Rh (Fm-3m), C-F pair (interstitial C and F off-centre on a vacant Rh site), supercell with 108 lattice sites
functional: PBEsol on rescaled r2SCAN geometries
remark: not checked against measurements; may include binding to the vacancy beside F
binding energy of the lowest-energy configuration found (positive = attractive): 0.425 eV

amorphous In-Zn-O with In:Zn = 1:1, O atom (neighbours In at 2.07 Å (which has 5 O), In at 2.21 Å (6 O), In at 2.26 Å (6 O), In at 2.51 Å (5 O); 2.67 Å from the defect) at an O vacancy (charge 0; the missing O was bonded to 4 In; nearest metals In at 1.4 Å, In at 2.0 Å, In at 2.4 Å, In at 2.5 Å and Zn at 3.3 Å)
functional: DFT-r2SCAN
remark: not checked against measurements; a learned potential made the glass; with the core hole its sign may differ
ΔEB(O 1s, initial state) with respect to the pristine-film O average: -0.08 eV
O 1s binding energy shift in the initial-state approximation, relative to the same atom without the defect: 0.35 eV

wurtzite GaN (P63mc), defect pair of a beryllium interstitial and an indium-for-gallium substitution, charge-state-specific ground-state geometry
functional: DFT-HSE06
remark: not checked against measurements
change in defect formation energy at -1.5% volumetric strain under hydrostatic deformation, charge state +2, Fermi level at the VBM: 262 meV
change in defect formation energy at +1.5% volumetric strain under hydrostatic deformation, charge state +2, Fermi level at the VBM: -254 meV
change in defect formation energy at -2% biaxial strain in the (001) plane for charge state +2, with the Fermi level at the VBM: 566 meV
change in defect formation energy at +2% biaxial strain in the (001) plane for charge state +2, with the Fermi level at the VBM: -265 meV
ΔE_form (-1% strain, uniaxial stress ∥ [100], q = +2, EF at VBM, most stable orientation): 159 meV
ΔE_form (+1% strain, uniaxial stress ∥ [100], q = +2, EF at VBM, most stable orientation): -25 meV

adsorbate-free β-Ga2O3(010), surface Ga atom (bonded to 3 O, and to C of the adsorbate; 0.2 Å below the adsorbate-free surface's top heavy atom) beside reacted hexafluorobutadiene (split into F (on Ga) and C4F5 (on Ga and O)), adsorbed at a surface density of 0.73 × 10¹⁴ per cm²
functional: r2SCAN ΔSCF on r2SCAN+rVV10 geometries
remark: its lab check passed, but had no case like this; the surface is metastable, as it has a lower form; other products may be lower
Ga 2p3/2 core-level shift with respect to the substrate line: -0.33 eV
Ga 2p3/2 BE shift from the substrate line (initial-state part only): -0.11 eV
core-hole screening contribution to the Ga 2p3/2 BE shift relative to the substrate signal: -0.22 eV

NH2/NH-terminated β-Si3N4(0001) with 6.0 NH2 nm⁻² and 6.0 NH nm⁻², O atom (in C4H10O2Sb; bonded to C and Sb; one of 2 alike) of the adsorbed product of the step N-H* + Sb(OEt)3 → N-Sb(OEt)2* + EtOH, adsorbed at a surface density of 0.67 × 10¹⁴ per cm²
functional: PBEsol ΔSCF on r2SCAN+rVV10 geometries
remark: not checked against measurements; the product may have lower forms; less sure, as electrons probably drifted into a level that the hole pulls down
core-level O 1s binding-energy shift (relative to O bonded to C and Sb in gaseous Sb(OEt)3): -1.66 eV

Al(CH3CH(CH2)CH3)3 on Al-terminated NiAl(100)
functional: RPBE//rev-vdW-DF2
remark: the same calculation in rev-vdW-DF2 missed its lab check; some starts fell apart, so it may be short-lived
adsorption energy E_ads (negative = bound): 0.15 eV
reaction energy of formation from solid aluminum, gaseous CH4 and gaseous H2: 9.80 eV

interstitial O in non-crystalline InGaZnO4, at a site where it rests at charge 0 as a peroxide ion, with O bonded to Ga at 2.05 Å, and O bonded to In at 2.15 Å, In at 2.21 Å, In at 2.65 Å, Fermi level at the conduction band minimum, against ½O2
functional: DD-PBE0
remark: a learned potential made the glass; not checked against measurements, and a related check on crystals missed; one site in one model; includes a lasting rearrangement of the glass
charged-state formation energy (q = -2): -1.37 eV

gas-phase ion-pair formation e⁻ + NbF5(NHMe2) → NbF5⁻ + HNMe2⁺ + e⁻
functional: B2GP-PLYP-D3(BJ)//ωB97X-D3(BJ)
remark: not checked against measurements
minimum energy thermochemically required for the reaction at 0 K: 7.77 eV

(2×1)-reconstructed Si(100) surface with one Si–OH and one Si–H per dimer, all Si–OH on the same side of the row, N atom (in a molecule with no bond to the surface; bonded to 3 H; accepting an H bond from O, donating an H bond to O) of intact adsorbed NH3, adsorbed at a surface density of 0.85 × 10¹⁴ per cm²
functional: HSE06 ΔSCF on r2SCAN+rVV10 geometries
remark: the surface is metastable, as it has a lower form
N 1s binding energy (referenced to the vacuum level of the adsorbate-free surface, calibrated to one measured line): 404.20 eV

amorphous In-Ga-O with In:Ga = 1:1, Ga atom (bonded to 4 O; to 5 O without the defect; 2.65 Å from the defect) at an O vacancy with one H 3.2 Å away (charge -1; as H on metal; the missing O was bonded to 3 In and 1 Ga; the metals nearest to the vacant site are Ga at 1.7 Å, In at 1.8 Å, In at 2.5 Å, Ga at 3.6 Å and Ga at 3.7 Å)
functional: LAK on r2SCAN geometries
remark: such values missed their lab check; a learned potential made the glass; metals trap two of the electrons, and in HSE06 such forms are almost never as stable as charge +1
NQCC C_Q for Ga-71: 26.7 MHz

hydroxylated m-HfO2(-111) with 2.3 terminal OH, 2.3 bridging OH and 2.3 H2O per nm², F atom (bonded to Mo, and to Hf of the surface; accepting an H bond from O; F-Mo 2.01 Å, F-surface Hf 2.40 Å) of intact adsorbed MoF6, adsorbed at a surface density of 0.76 × 10¹⁴ per cm²
functional: HSE06 ΔSCF on r2SCAN+rVV10 geometries
remark: not checked against measurements; a bond of the surface opens
F 1s binding energy minus that of F bonded to Mo in gaseous MoF6: -3.13 eV

SiO2(101) (α-cristobalite, 4.9 single silanols/nm²), band of the symmetric Al-C stretch of CH3 bonded to Al (mixed with the rock of CH3 bonded to Al; the higher in wavenumber of 2 such; one mode per cell) at the reacting site after the step O-SiMe3* + Al2Me6 → O-Al2Me5* + SiMe4 (earlier: SiMe3(NMe2) binds at O-H and loses NMe2 as HNMe2), supercell cross-section 1.6 nm²
functional: rev-vdW-DF2
remark: the product may have lower forms
average interatomic distance in the bonds that stretch: 1.976 Å

*N2H4 → *NH2NH + *H on CO*-precovered Mo(110), 7.1 CO* nm⁻², cell cross-section 1.12 nm^2
functional: harmonic transition-state theory on optB88-vdW//rev-vdW-DF2
remark: the same calculation in rev-vdW-DF2 missed its lab check on clean surfaces' barriers; any barrier to entering the layer is left out
log10 of the unblocked reaction probability per gas-surface encounter at 300 °C (no blocking by the layer): 0.0

reaction Ta((CH3)3CN)(N(CH3)2)* → Ta(N(CH3)2)* + (CH3)3CN* on Al-terminated Al3Ta(110) precovered with 17.2 Al per nm², cell cross-section 1.4 nm^2
functional: r2SCAN+rVV10//rev-vdW-DF2
remark: the same calculation in rev-vdW-DF2 missed its lab check on clean surfaces' barriers; the surface itself rearranges; an adsorbed state may be short-lived; the barrier may be too high, as the path starts above the reactants' lowest state; the saddle has no imaginary mode on a rigid slab; a lower path, on which other bonds change too, may exist
reverse activation barrier from the separately adsorbed products: 1.12 eV

third transition state in the aqueous cleavage of the Si-Si bond of SiF3-SiH2CH3 (a cluster model of carbon-doped silicon) by HF2⁻, 3 further explicit waters, etchant at 1 mol/L, associative path; at this point: Si-Si breaks and 2 H transfers
functional: B3LYP-D4/C-PCM
Si-Si bond distance (bond to the leaving group): 3.023 Å
abs(ν_imag): 387 cm-1

amorphous In-Ga-Zn oxide (In:Ga:Zn = 3:2:1), O atom (bonded to 1 In, 1 Ga and 1 Zn at 1.84 to 2.07 Å), defect-free, quenched sample 6
functional: DFT-r2SCAN
remark: such values missed their lab check; a learned potential made the glass
¹⁷O QCC (C_Q): 3.79 MHz
quadrupolar asymmetry: 0.84

B1 N1 (F-43m), defect pair of a boron vacancy and a magnesium-for-boron substitution, charge -1, spin 1/2, about C1 symmetry, nucleus: N with 3 B at 1.51 to 1.53 Å, with the most spin
functional: DFT-HSE06
remark: the ground state is unsure
¹⁴N isotropic hyperfine coupling constant: 45.2 MHz
nitrogen-14 anisotropic hyperfine parameter (A∥ − a)/2: 32.6 MHz
¹⁴N nuclear quadrupole coupling constant: 2.25 MHz
η_EFG: 0.06
site spin magnetisation (Voronoi-cell integration): 0.609 electrons
s-projected spin magnetization within the atom's PAW sphere: 0.024 electrons

wurtzite AlN, defect pair of a nitrogen vacancy and a hafnium-for-aluminum substitution, charge +1, spin 1/2, about Cs symmetry, nucleus: Hf with 4 N at 2.04 to 2.88 Å, part of the defect and with the most spin
functional: r2SCAN on HSE06 geometries
site spin magnetisation (Voronoi-cell integration): 0.351 electrons

Si0.5Ge0.5(100) with every Si–Ge dimer saturated by OH (on Si) and H (on Ge), adjacent dimers in a row oppositely oriented, S atom (in F4S, which has no bond to the surface; bonded to 4 F) of reacted SF6 (split into F4S (with no bond to the surface) and 2 × F (on Si)), adsorbed at a surface density of 0.82 × 10¹⁴ per cm²
functional: r2SCAN ΔSCF on r2SCAN+rVV10 geometries
remark: not checked against measurements; one random arrangement of the alloy; other products may be lower; less sure, as electrons probably drifted into a level that the hole pulls down; a charge-transfer final state, so the main line may lie higher
S 2p3/2 XPS peak shift in binding energy, referenced to S with 6 bonded F neighbours in SF6 vapour: -6.57 eV
screening term in ΔEB(S 2p3/2) relative to S bound to 6 F in SF6(g): -3.07 eV

4-atom Ta nanocluster on a bare rutile TiO2(110) support, without surface reaction
functional: DFT-PBEsol
remark: the same calculation in r2SCAN+rVV10 missed its lab check; rests on an intact structure that is metastable against reacting with the surface; depends on the slab's thickness
heaped or upright minus flat-lying energy difference: 2.37 eV

amorphous In-Ga-O with In:Ga = 2:1, O atom (of a hydroxyl; neighbours In at 2.17 Å (which has 6 O), In at 2.20 Å (6 O), In at 2.27 Å (6 O); H at 0.974 Å; 0.97 Å from the defect) at an O vacancy holding two H (charge +2; as one H on metal and a hydroxyl; the missing O was bonded to 1 In and 2 Ga; nearest metals Ga at 2.0 Å, Ga at 2.1 Å, In at 2.4 Å, In at 3.0 Å and Ga at 3.7 Å)
functional: DFT-r2SCAN
remark: such values missed their lab check; a learned potential made the glass
¹⁷O QCC (C_Q): -5.56 MHz
quadrupolar asymmetry: 0.39

HfZrO4 (Pc), Ag on Hf's site, net spin 0 μB at charge -1 and 1 μB at charge -2
functional: DFT-r2SCAN
remark: the host also self-traps holes; such energies were too low in their lab check
photon energy of vertical emission on hole capture at charge -2, if radiative: 0.49 eV
optical ionization energy (vertical) for hole detrapping from charge -1: 2.26 eV

C1 Nb1 (Fm-3m), added Pt atom, on a C site, having kicked out the C atom
functional: DFT-r2SCAN
Bader charge on Pt: -1.10 e
local magnetic moment on Pt: 0 Bohr magnetons
V_rel: 21.9 Å³
shortest platinum-carbon distance: 2.12 Å
shortest platinum-niobium distance: 2.48 Å

Y interstitial in a-Ni55W45, starting positions at the largest voids, after relaxation, mean over sites
functional: DFT-r2SCAN
remark: not checked against measurements; a learned potential made the glass; other atoms move most in some hops
solution energy at the saddle point of the lowest-barrier hop, relative to bulk Y: 3.11 eV